1. YRh2Sn (I4/mmm): HSE06 density of states within about 0.4 eV of the Fermi level 0.282 states/eV per atom
2. La3TiAlS7 (P63), Cl substituting for S (Cl_S) (site 3 of 3), 1 out of 14: HSE06 (remark: doubtful: the cells may be in different spin or electronic states, so their differences needn't come from the stated change) density of states within about 0.4 eV of the Fermi level 0.025 states/eV per atom